With r²SCAN, we obtain for Cu6LaSi2 [P4/mmm] a net magnetic moment of 0.00 μB/atom. With r²SCAN, we obtain for SnCu2Th2 [Cmmm] a net magnetic moment of 0.00 μB/atom. Calculations on Zn5Pd6Mn [Cmmm] with r²SCAN yield a net magnetic moment of 0.00 μB/atom. Calculations on Pd8InGe2 [Immm] with r²SCAN yield a net magnetic moment of 0.00 μB/atom. Calculations on Pb6DyNa [P4/mmm] with r²SCAN (remark: 4f moments left out) yield a net magnetic moment of 0.00 μB/atom. With r²SCAN, we obtain for Cu4SmP2 [P42/mnm] (remark: 4f moments left out) a net magnetic moment of 0.00 μB/atom. With HSE, we obtain for Mg2BaO3 [Immm] a net magnetic moment of 0.00 μB/atom. With r²SCAN, we obtain for Ba2Y2Zn8O13 [Cm] a net magnetic moment of 0.00 μB/atom. With r²SCAN+rVV10, we obtain for SrCaZn [P4/nmm] a net magnetic moment of 0.00 μB/atom. Calculations on Sb2TeI [R-3m] with r²SCAN+rVV10 yield a net magnetic moment of 0.00 μB/atom. Calculations on AgSr3 [Cmcm] with r²SCAN (remark: the magnetic order is undecided) yield a net magnetic moment of 0.04 μB/atom. Calculations on Mn3ZnCu2O8 [P4332] with r²SCAN+U yield a net magnetic moment of 0.64 μB/atom.